1. Al2TaNbTe8, sheet: WC density of states N(E) averaged over approximately EF ± 0.4 eV 0.395 states/eV per atom
2. Mg4Sn3SiN8 (P3m1): MACE-MPA-0 (machine-learned potential) VRH shear modulus G 57.92 GPa, Young's modulus (Voigt–Reuss–Hill average) 150.7 GPa, elastic constant C11 217.1 GPa, elastic constant C12 104.3 GPa, elastic constant C13 80.84 GPa, elastic constant C33 179.6 GPa
3. InGaNAs (R3m): DFT (LDA) density of states N(E) averaged over approximately EF ± 0.2 eV 0.271 states/eV per atom
4. PbO (lead monoxide) (Pmn21): PBE+D3(BJ) (remark: doubtful) electron effective mass 0.27 m_e
5. NiAs-type chromium monoantimonide: WC density of states N(E) averaged over approximately EF ± 0.2 eV 0.584 states/eV per atom, ⟨vF⟩ 4.495 10⁵ m/s, DOS spin polarization near EF 24.61 %, highest spin moment of any atom 2.601 μ_B; vs lab value: ordered moment 2.7 μB (B8_1 (NiAs type), for Cr, given as 2S, below Neel point, neutron diffraction)
6. TiN (titanium mononitride), (110) surface, slab thickness = 10.5 Å: WC E_vac − EF 2.95 eV; vs lab value: TiN (Fm-3m): work function 4.5 eV
7. Hf3N2O3 (Cmcm), point defect Nb(Hf) (next to 2 N and 4 O), 1/12 substitution: revPBE total spin magnetic moment of the cell 1 μ_B, highest spin moment of any atom 0.700 μ_B
8. tetrataenite (NiFe), (110) surface, slab thickness = 5.3 Å: DFT-PBE E_vac − EF 4.62 eV
9. ScZnAlO4 (11-20) (R3m), slab thickness = 8.0 Å: HSEsol computed direct gap Eg,dir 4.822 eV
10. Sr2HfTiO6 (100) (I4/m), slab thickness = 5.7 Å: PBE+U EA 1.15 eV
11. TiVSi4 (F222): PW91 density of states N(E) averaged over approximately EF ± 0.4 eV 0.355 states/eV per atom
12. ScTaPd2Sn2 (R3m): DFT-PBE volume 20.9 Å^3/atom
13. In2AlAsSb2 (010) (Imm2), slab thickness = 6.6 Å: DFT-r2SCAN surface energy 0.54 J/m²
14. VMoN2 (10-10) (P-3m1), slab thickness = 9.6 Å: DFT-PBE density of states N(E) averaged over approximately EF ± 0.2 eV 0.502 states/eV per atom
15. antifluorite disodium telluride (111), slab thickness = 4.1 Å: PBE0@PBE computed Eg 3.73 eV
16. Bi2O2Se (bismuth oxyselenide) (I4/mmm), point defect V(Bi)×, 25 atoms per supercell: DFT-PBE (remark: doubtful: the moment doesn't fit the electron count, so bands are partly filled on this k-mesh) total spin magnetic moment of the cell 1.439 μ_B, highest spin moment of any atom 0.206 μ_B
17. Ge2Bi2Se5 (P-3m1), 2D slab, 1L: rev-vdW-DF2 computed Eg 0.69 eV
18. W4Re (R-3m): MACE-MPA-0 (machine-learned potential) volume 15.8 Å^3/atom
19. zinc-blende cadmium(II) sulfide (110) (F-43m), slab thickness = 10.3 Å: DFT-r2SCAN average nearest-neighbor distance ⟨dNN⟩ 2.502 Å, film thickness (nucleus to nucleus) 8.614 Å, smallest interatomic separation 2.464 Å
20. TiWO4 (100) (I-4m2), slab thickness = 7.8 Å: optB86b-vdW+U (remark: doubtful) E_vac − EF 3.80 eV
21. HfO2 (P42/nmc), (100) surface, 3.6 Å film: HSE06@PBE EA 1.59 eV; vs lab value: HfO2 (phase not stated): electron affinity 2.5 eV
22. α-cristobalite silicon dioxide (001) (P43212), slab thickness = 5.3 Å: r2SCAN+D4 (remark: doubtful: it includes the strain energy of another functional's geometry) surface energy 2.26 J/m²; vs lab value: SiO2 (phase not stated): mean surface energy 0.307 J/m² (silica)
23. HfZrTiN3 (P3m1), neutral Zr-on-Ti antisite, 24-atom cell: DFT-PBE density of states N(E) averaged over approximately EF ± 0.4 eV 0.326 states/eV per atom
24. Ta (tantalum metal) (Im-3m), (110) surface, slab thickness = 13.9 Å: DFT-PBE density of states N(E) averaged over approximately EF ± 0.2 eV 1.303 states/eV per atom